Computed values

1. TlGa₁₅As₁₆ (I4̄3m): r²SCAN net magnetic moment μ 0.00 μB/atom
2. RuSbTe (100) surface (Pnma): r²SCAN specific surface energy 0.64 J/m2
3. In₈AlAs₉ (Cmc2₁): r²SCAN+rVV10 net magnetic moment μ 0.00 μB/atom
4. PdO (Fm3̄m): r²SCAN net magnetic moment μ 0.00 μB/atom